initially bare monoclinic HfO2(-111), then modified (O replaced by 2 Cl: 3.1 per nm²), recoil ejection of HfCl from the surface, kick along the outward normal to the group HfCl as a whole with ligands that it shared with its neighbours, which has 4 Hf-O, 1 Hf-Cl and 1 Cl-Hf bonds to the surface and whose Hf lies 2.33 Å below the highest atom, 1.31 nm² cell at 0 K by r2SCAN meta-GGA (remark: not checked against measurements) -> frozen-atom removal energy (to take neutral HfCl far away with every atom frozen) 19.80 eV
bare iridium (111) substrate, band of the C-C stretch of CH bonded to two C and Ir (mixed with the C-C stretch of C bonded to three C; one mode per cell) at the reacting site after the step Pt(MeCp)Me3 → Pt(MeCp)Me2* + Me*, 1.0 nm² surface cell by r2SCAN+rVV10 (remark: not checked against measurements; other bonds also changed, which the equation doesn't show; the product may have lower forms) -> infrared intensity (per cell, field normal to the surface) 0.0 km/mol